{"compound": "ZnTe", "space_group": "#216", "system": "tensile loading in the [100] direction, uniaxial stress state", "method": "r²SCAN", "E (small strain) [GPa]": 45}
{"compound": "Ni3Si", "space_group": "#221", "system": "L1_2 phase, under uniaxial tensile stress along [111]", "method": "r²SCAN", "E (small strain) [GPa]": 376}
{"compound": "Pd", "space_group": "#225", "system": "tensile loading in the [111] direction, uniaxial stress state", "method": "r²SCAN", "remark": "a lower, probably false magnetic state was set aside", "E (small strain) [GPa]": 162}